Computed values

3R-molybdenum disulfide (space group #160), magnesium on the molybdenum site (Mg_Mo); r2SCAN+rVV10; nearest-neighbour distance dNN of Mg (neighbour: S), charge 0 2.50 Å; Mg dopant offset from the lattice site at q = 0 0.02 Å; nearest-neighbour distance dNN of Mg (neighbour: S), charge -1 2.49 Å; Mg dopant offset from the lattice site at q = -1 0.02 Å; nearest-neighbour distance dNN of Mg (neighbour: S), charge -2 2.49 Å; Mg dopant offset from the lattice site at q = -2 0.01 Å
cubic cadmium sulfide (space group #216), magnesium on the cadmium site (Mg_Cd); r²SCAN; nearest-neighbour distance dNN of Mg (neighbour: S), charge 0 2.45 Å; Mg dopant offset from the lattice site at q = 0 0.02 Å